DFT results

Compound	System	Theory	Remark	(0/2-) CTL below the CBM [eV]	(0/2-) CTL above the VBM [eV]
oxygen interstitial (O_i) in low-density amorphous InGaZnO$_{4}$, density 5.53 g/cc	at a site where it rests at charge 0 as a peroxide ion, with O bonded to Zn at 1.96 Å, In at 2.13 Å, and O bonded to In at 2.18 Å, In at 2.24 Å, In at 2.33 Å	DD-PBE0	a learned potential made the glass; not checked against measurements, and a related check on crystals missed; one site in one model; includes a lasting rearrangement of the glass	1.14	2.53